Computed values

Q: What does HSE06 hybrid DFT give for trigonal Hf₆CO₂ (P3̄1m)?
A: The volume is 15.6 Å³ per atom.

Task: estimate the GGA-PBEsol result for the (110) facet of tetragonal Sc₅Se₄S (I4/m) (12.0 Å slab).
Answer: surface energy 0.76 J/m²

Task: estimate the r2SCAN meta-GGA result for Ga on the Zn site (site 2 of 4) in monoclinic Mg₂Zn₄S₅Se (Cm) (substituted fraction x = 1/12) (remark: doubtful: the moment doesn't fit the electron count, so bands are partly filled on this k-mesh).
Answer: net spin moment of the cell 0.750 μB and largest spin moment on one atom 0.201 μB

Q: What does HSE06 hybrid DFT give for the (100) facet of monoclinic MoIr₄Cu₃Al₄ (C2) (8.1 Å slab)?
A: The density of states within about 0.2 eV of the Fermi level is 0.383 states/eV per atom.

Task: estimate the HSE06 hybrid DFT result for a neutral Al vacancy in rhombohedral TiRu₄NiAl₂ (R3̄m) (32-atom supercell, referenced to the pure elements) (remark: doubtful: it includes the strain energy of another functional's geometry).
Answer: formation energy 5.93 eV

Q: What does r2SCAN meta-GGA give for As on the Ta site in cubic potassium tantalate (Pm3̄m) (As doping level: 25%)?
A: The lattice constant a is 3.931 Å, the mean distance from the doped site to its 6 nearest neighbours is 1.892 Å and the change in volume per atom is -4.819 %.

Task: estimate the r2SCAN+rVV10 result for the (110) facet of tetragonal TiWCr₂N₂ (P4mm) (4.1 Å slab).
Answer: density of states within about 0.2 eV of the Fermi level 0.588 states/eV per atom

Task: estimate the r2SCAN meta-GGA result for the (100) facet of tetragonal LaAu₂ZnAl (I4̄m2) (4.2 Å slab).
Answer: density of states within about 0.2 eV of the Fermi level 1.183 states/eV per atom

Q: What does HSE06 hybrid DFT give for the (10-10) surface of Sc4Rh2CuZn (R-3m) (5.3 Å film)?
A: The density of states within about 0.2 eV of the Fermi level is 0.619 states/eV per atom.

Task: estimate the r2SCAN+D3(BJ) result for Cd on the Bi site in trigonal BiSb₅Te₉ (P3m1) (substituted fraction x = 1/4) (remark: doubtful).
Answer: substitution energy 0.08 eV

Task: estimate the DFT-LDA result for a neutral Rb antisite on the Cs site in hexagonal CsRbLa₂O₄ (P6̄m2) (32-atom supercell, referenced to the pure elements) (remark: doubtful: it includes the strain energy of another functional's geometry).
Answer: formation energy 0.01 eV

Task: estimate the PET-MAD-S 1.6 (machine-learned potential) result for monoclinic NaLiPb₂S₃ (Cm) (remark: doubtful: the cell and its end members may not have kept one structure).
Answer: energy of mixing from Na2Pb2S3 and Li2Pb2S3 in the C2/m structure 17.34 meV/atom

Task: estimate the MS2 result for the (110) facet of orthorhombic Pb₂SeTe (Pmn2₁) (12.6 Å slab).
Answer: electron affinity 3.99 eV

Q: What does vdW-DF-C09 give for F on the O site (5-fold site) in trigonal RbLiCrO₄ (P31c) (substituted fraction x = 1/24)?
A: The net spin moment of the cell is 1 μB and the largest spin moment on one atom is 0.815 μB.

Task: estimate the r2SCAN meta-GGA result for the (101) surface of Mg2Pd (I4/mcm) (8.4 Å film).
Answer: density of states within about 0.2 eV of the Fermi level 0.358 states/eV per atom

Task: estimate the GGA-PBEsol result for Rh on the Cu site in wurtz-stannite Cu₂CdSiS₄ (substituted fraction x = 1/8).
Answer: substitution energy 1.80 eV

Q: What does GGA-PBEsol give for a (100)-oriented film of Zr₂Co₂Sn (film thickness ~11 Å, plane indexed on the ordered lattice, Fe replacing the outermost Co atoms)?
A: The mean distance to the nearest neighbour is 2.578 Å, the height between the outermost atoms is 9.175 Å and the distance from a replaced site to the nearest atom of the rest of the film is 2.504 Å.

Q: What does rVV10 give for a neutral Nb-on-Te antisite in NbTeBr3 (P2/c) (40-atom cell)?
A: The computed widest gap near the Fermi level is 0.466 eV and the computed gap between filled and empty levels is 0.000 eV.

Task: estimate the mBEEF result for a neutral I vacancy (next to 3 Sr) in a sheet of Sr₂CaI₆ (45-atom supercell) (remark: doubtful).
Answer: ionization potential 4.23 eV

Q: What does HSE06 hybrid DFT give for monoclinic Hf₂S₃ (C2/m)?
A: The computed band gap is 0.00 eV.

Q: What does HSE03+SOC give for Ta4SbS7 (P-6m2) (middle pair) (remark: doubtful: it includes the strain energy of another functional's geometry)?
A: The interaction energy of the pair (negative for attraction) is 0.069 eV.

Q: What does HSE06 hybrid DFT give for In substituting for Sn in Ti4CoSn (P4/mcc) (1 in 4)?
A: The density of states within about 0.4 eV of the Fermi level is 0.846 states/eV per atom.

Q: What does vdW-DF3-opt2 give for Y4Ga2N (I4/mmm)?
A: The density of states within about 0.2 eV of the Fermi level is 0.549 states/eV per atom.

Task: estimate the PBEsol+DMFT result for YCo9Si2 (I41/amd).
Answer: largest lasting moment of a d shell in the paramagnet 0.585 μB and largest instantaneous moment of a d shell 1.503 μB

Task: estimate the GGA-PBEsol result for the (110) facet of tetragonal FeZn (P4/mmm) (10.7 Å slab).
Answer: work function 4.38 eV

Task: estimate the GGA-PBEsol result for Ir on the Zn site in LiNbO3-type zinc metatitanate (R3c) (substituted fraction x = 1/8).
Answer: computed widest gap near the Fermi level 1.648 eV and computed gap between filled and empty levels 0.000 eV
Measurements on undoped ZnTiO3 (R-3) find a band gap of 3.1 eV.

Task: estimate the GGA-PBEsol result for the (110) facet of tetragonal ReGaSi (P4/nmm) (11.2 Å slab).
Answer: work function 4.44 eV

Q: What does r2SCAN meta-GGA give for Co on the Ru site in orthorhombic Y₃RuO₇ (C222₁) (substituted fraction x = 1/4) (remark: not the ground state)?
A: The lattice constant a is 7.399 Å, the lattice constant b is 10.38 Å, the lattice constant c is 7.331 Å, the mean distance from the doped site to its 6 nearest neighbours is 1.871 Å and the change in volume per atom is -0.983 %.

Q: What does r2SCAN meta-GGA give for CoTl2GeO6 (R3)?
A: The lattice constant a is 5.393 Å and the lattice constant c is 13.55 Å.

Q: What does HSE06 hybrid DFT give for monoclinic La₄SiAs₂Se (P2/m)?
A: The formation energy is -1.68 eV per atom.

Q: What does HSE06 hybrid DFT give for Ge substituting for Si (5-fold site) in YIrSi3 (I4mm) (1 in 15)?
A: The substitution energy is 0.31 eV.

Q: What does HISS give for orthorhombic Ca₂MnAlO₅ (Ima2)?
A: The density of states within about 0.4 eV of the Fermi level is 0.000 states/eV per atom and the largest spin moment on one atom is 3.457 μB.